Computed values

With HSE06 hybrid DFT, we obtain for La4Zn4Al3In (Pm) (-1.5% uniaxial strain along [100]) an electronic density of states near the Fermi level (within about 0.4 eV) of 0.439 states/eV per atom, a strain energy of 1.505 meV/atom and a uniaxial stress (+ tensile, − compressive) of -1.393 GPa.
With DFT (PBEsol), we obtain for N2SrZr (I-42d) a calculated bandgap of 2.2 eV.